Q: What does r2SCAN+rVV10 give for La4SiPSe2 (P2/m)?
A: The G-modulus is 41.2 GPa, the Young's modulus is 104 GPa, the Poisson's ratio ν is 0.26, the theoretical density is 5.58 g/cm^3, the bulk modulus under hydrostatic loading is 70.4 GPa and the A_U is 1.2.

Task: estimate the r2SCAN meta-GGA result for Al3 Ca3 Ni1 Si2 (P6̄2m).
Answer: G-modulus 56.5 GPa, Young's modulus 135 GPa, Poisson's ratio ν 0.19, theoretical density 2.99 g/cm^3, bulk modulus under hydrostatic loading 72.9 GPa and A_U 0.21

Task: estimate the r2SCAN meta-GGA result for Ga4 Ir1 La2 Pd3 (P4̄m2).
Answer: G-modulus 27.7 GPa, Young's modulus 76.9 GPa, Poisson's ratio ν 0.39, theoretical density 9.17 g/cm^3, bulk modulus under hydrostatic loading 115 GPa and A_U 0.82

Q: What does r2SCAN meta-GGA give for Cr6 S8 Y1 (R3̄)?
A: The G-modulus is 35.5 GPa, the Young's modulus is 90.8 GPa, the Poisson's ratio ν is 0.28, the theoretical density is 4.07 g/cm^3, the bulk modulus under hydrostatic loading is 65.4 GPa and the A_U is 1.4.

Q: What does r2SCAN+U give for O11 P3 V2 (P1̄)?
A: The G-modulus is 50.6 GPa, the Young's modulus is 127 GPa, the Poisson's ratio ν is 0.26, the theoretical density is 3.12 g/cm^3, the bulk modulus under hydrostatic loading is 83.8 GPa and the A_U is 0.71.

Task: estimate the r2SCAN meta-GGA result for C1 O7 Si1 Y2 (P1̄).
Answer: G-modulus 65.2 GPa, Young's modulus 169 GPa, Poisson's ratio ν 0.30, theoretical density 4.36 g/cm^3, bulk modulus under hydrostatic loading 137 GPa and A_U 0.64
In experiments on it, the density is 4.47 g/cm³ (iimoriite).

Q: What does r2SCAN meta-GGA give for B7 Cr1 Sc3 (Cmcm)?
A: The G-modulus is 192 GPa, the Young's modulus is 432 GPa, the Poisson's ratio ν is 0.13, the theoretical density is 3.97 g/cm^3, the bulk modulus under hydrostatic loading is 192 GPa and the A_U is 0.08.

Q: What does r2SCAN meta-GGA give for ordered Mg₀.₅Hg₀.₅S (Cm)?
A: The G-modulus is 17.6 GPa, the Young's modulus is 47.9 GPa, the Poisson's ratio ν is 0.36, the theoretical density is 4.95 g/cm^3, the bulk modulus under hydrostatic loading is 58.5 GPa and the A_U is 1.3.